Computed values

With DFT (r2SCAN), we obtain for wurtz-stannite Cu2MgSiSe4 a computed widest gap near the Fermi level of 1.341 eV and a computed gap between filled and empty levels of 1.341 eV. Calculations on the (010) surface of Ag2HgSiS3Te [Cm] (7.9 Å film) with DFT (r2SCAN) yield an electron affinity of 4.2 eV. Calculations on AlZr4 [No. 87] with r2SCAN-L yield a density of states within about 0.2 eV of the Fermi level of 1.259 states/eV per atom. With r2SCAN+SOC, we obtain for a neutral Ga vacancy (4-fold site) in SrRu2IrGa4 [R-3m] (32-atom cell, from the pure elements) (remark: doubtful: it includes the strain energy of another functional's geometry) a defect formation energy of 2.3 eV. With DFT (PBEsol), we obtain for a Mo3Ti4(010) slab [No. 8] (6.3 Å slab) a work function of 3.7 eV. With DFT (r2SCAN), we obtain for Pt4Sn [I4/m] a lattice constant a of 6.289 Å, a lattice constant c of 4.087 Å, a density of 18.47 g/cm³, a mean distance to the nearest neighbour of 2.782 Å and a shortest distance between two atoms of 2.775 Å. Calculations on RhRuHf2 [No. 225] with MACE-MPA-0 (machine-learned potential) yield a volume of 17 Å³/atom. With hybrid DFT (HSE06), we obtain for Sb_Cd in ZnCdMg2Se4 [No. 156] (1/4 substitution) a substitution energy of 3.0 eV.